DFT results

Within LDA on r2SCAN+rVV10 geometries, a shorted capacitor of wurtzite Al0.67Sc0.33N (0001) between Ti-ended TiN(111) electrodes (8 cation planes thick, ordered alloy with zigzag chains of the rarer cation, rock-salt TiN strained to fit the film, abrupt single-domain model, with Hf in place of all the outermost cations at its top interface) (remark: not checked against measurements; the electrode is strained by up to 5.6%; such voltages were far off in lab checks, mostly with the wrong sign) is found to have a built-in voltage (top electron barrier minus bottom, at zero displacement field) of -0.30 V.

a ferroelectric o-phase (Pca21) Hf0.5Zr0.5O2 (001) layer between two grounded Mo (110) contacts (8 cation planes thick, ordered alloy, bcc Mo strained to fit the film, abrupt single-domain model, polarization counted from cubic fluorite, with Zr in place of all the outermost cations at its top interface) was studied in LDA on r2SCAN+rVV10 geometries (remark: not checked against measurements; such voltages were far off in lab checks, mostly with the wrong sign), where its built-in voltage (top electron barrier minus bottom, at zero displacement field) equals 0.38 V.

a shorted capacitor of polar (Pca21) Hf0.5Zr0.5O2 (001) between W(110) electrodes (8 cation planes thick, ordered alloy, bcc W strained to fit the film, abrupt single-domain model, polarization counted from cubic fluorite, with 1 O added for each outermost cation at its top interface) was studied in LDA on r2SCAN+rVV10 geometries (remark: not checked against measurements; such voltages were far off in lab checks, mostly with the wrong sign), where its built-in voltage (top electron barrier minus bottom, at zero displacement field) equals -0.02 V.

Within PBEsol on r2SCAN+rVV10 geometries, a shorted capacitor of polar (Pca21) Hf0.5Zr0.5O2 (001) on Ti-ended TiN(111) and under W(110) (8 cation planes thick, ordered alloy, rock-salt TiN and bcc W strained to fit the film, abrupt single-domain model, polarization counted from cubic fluorite) (remark: not checked against measurements; such voltages were far off in lab checks, mostly with the wrong sign) is found to have a built-in voltage (top electron barrier minus bottom, at zero displacement field) of 0.88 V.

a shorted capacitor of polar (Pca21) Hf0.5Zr0.5O2 (001) on Ti-ended TiN(111) and under Pd(111) (8 cation planes thick, ordered alloy, rock-salt TiN and fcc Pd strained to fit the film, abrupt single-domain model, polarization counted from cubic fluorite) was studied in RPBE on r2SCAN+rVV10 geometries (remark: not checked against measurements; the top electrode is strained by up to 5.4%; such voltages were far off in lab checks, mostly with the wrong sign), where its built-in voltage (top electron barrier minus bottom, at zero displacement field) equals 1.70 V.

Within RPBE on r2SCAN+rVV10 geometries, a shorted capacitor of polar (Pca21) ZrO2 (001) between Mo(110) electrodes (8 cation planes thick, bcc Mo strained to fit the film, abrupt single-domain model, polarization counted from cubic fluorite, with 1/2 O removed and 1/2 N added for each outermost cation at its top interface) (remark: not checked against measurements; such voltages were far off in lab checks, mostly with the wrong sign) is found to have a built-in voltage (top electron barrier minus bottom, at zero displacement field) of -0.39 V.

WZ AlN(0001) between (0001)-oriented ruthenium plates with no voltage across them (8 cation planes thick, hcp Ru strained to fit the film, abrupt single-domain model, with 1/3 N removed for each outermost cation at its top interface) was studied in RPBE on r2SCAN+rVV10 geometries (remark: not checked against measurements; a band edge may be pinned at the Fermi level; such voltages were far off in lab checks, mostly with the wrong sign), where its built-in voltage (top electron barrier minus bottom, at zero displacement field) equals -1.59 V.

a ferroelectric o-phase (Pca21) HfO2 (111) layer between two grounded Ru (0001) contacts (6 cation planes thick, hcp Ru strained to fit the film, abrupt single-domain model, polarization counted from cubic fluorite, with 1 O removed for each outermost cation at its top interface) was studied in r2SCAN+rVV10 (remark: not checked against measurements; such voltages were far off in lab checks, mostly with the wrong sign), where its built-in voltage (top electron barrier minus bottom, at zero displacement field) equals -0.40 V.

a Pca2_1 Hf0.5Zr0.5O2(111) ferroelectric capacitor with Ir(111) electrodes under short-circuit boundary conditions (6 cation planes thick, ordered alloy, fcc Ir strained to fit the film, abrupt single-domain model, polarization counted from cubic fluorite, with 1/2 N added for each outermost cation at its top interface) was studied in LDA on r2SCAN+rVV10 geometries (remark: not checked against measurements; such voltages were far off in lab checks, mostly with the wrong sign), where its built-in voltage (top electron barrier minus bottom, at zero displacement field) equals 0.34 V.

a zero-bias junction of FE Hf0.5Zr0.5O2(001) (Pca2_1) with Ti-terminated TiN(111) on both sides (8 cation planes thick, ordered alloy, rock-salt TiN strained to fit the film, abrupt single-domain model, polarization counted from cubic fluorite, with 1/2 O removed and 1/2 N added for each outermost cation at its top interface) was studied in r2SCAN+rVV10 (remark: not checked against measurements; such voltages were far off in lab checks, mostly with the wrong sign), where its built-in voltage (top electron barrier minus bottom, at zero displacement field) equals 0.15 V.

Within TASK on r2SCAN+rVV10 geometries, the Mo(110)/wz-Al0.67Sc0.33N(0001)/Mo(110) heterostructure under short-circuit conditions (8 cation planes thick, ordered alloy with zigzag chains of the rarer cation, bcc Mo strained to fit the film, abrupt single-domain model, with 1/3 N removed for each outermost cation at its top interface) (remark: not checked against measurements; such voltages were far off in lab checks, mostly with the wrong sign) is found to have a built-in voltage (top electron barrier minus bottom, at zero displacement field) of -0.38 V.

Within TASK on r2SCAN+rVV10 geometries, the Pt(111)/wz-AlN(0001)/Pt(111) heterostructure under short-circuit conditions (8 cation planes thick, fcc Pt strained to fit the film, single domain, with 1/3 F added for each outermost cation at its top interface) (remark: not checked against measurements; an electrode reconstructed; an interface reacted; such voltages were far off in lab checks, mostly with the wrong sign) is found to have a built-in voltage (top electron barrier minus bottom, at zero displacement field) of -0.58 V.

Within r2SCAN+rVV10, a zero-bias junction of FE Hf0.5Zr0.5O2(001) (Pca2_1) with O-terminated RuO2(100) on both sides (8 cation planes thick, ordered alloy, rutile RuO2 strained to fit the film, abrupt single-domain model, polarization counted from cubic fluorite, with 1/2 H added for each outermost cation at its top interface) (remark: not checked against measurements; an electrode reconstructed; sensitive to spin; such voltages were far off in lab checks, mostly with the wrong sign) is found to have a built-in voltage (top electron barrier minus bottom, at zero displacement field) of -0.19 V.